r2SCAN meta-GGA run on tetragonal MgHf₂Cu₂ (P4/mbm) finished: NN Cu–Cu separation = 2.55 Å, nearest-neighbour Hf–Cu distance = 2.70 Å, nearest-neighbour Mg–Cu distance = 2.83 Å
r2SCAN+rVV10 run on Ba2BeSb2 (Ibam) finished: valence-band separation Ev1 − Ev2 = 0.00 eV
r2SCAN meta-GGA run on orthorhombic La₂MnRu₂ (Immm) finished: product of resistivity and electron mean free path along the least favourable axis = 22.8 ×10⁻¹⁶ Ω m²
r2SCAN+rVV10 run on monoclinic Tl₂Mn₂InSe₆ (C2/m) finished: DOS at the Fermi level (SOC included) = 0.33 per eV per atom
r2SCAN meta-GGA run on cubic SrAuSi (P2₁3) finished: interband imaginary permittivity ε″ at 3 eV = 12, interband imaginary permittivity ε″ at 5 eV = 4.5
r2SCAN meta-GGA run on LaAuSi (Immm) finished: 3p-projected electron count per Si site in the occupied bands = 3.1, occupied Si 3p band centre relative to EF = -2.82 eV
r2SCAN meta-GGA run on monoclinic CaMgGe₂S₆ (C2/c) finished: valence-band separation Ev1 − Ev2 = 0.33 eV
r2SCAN meta-GGA run on Sr3Ca13 (Amm2) finished: elastic constant C44 = 14.9 GPa, elastic constant C55 = 16.0 GPa, elastic constant C66 = 16.2 GPa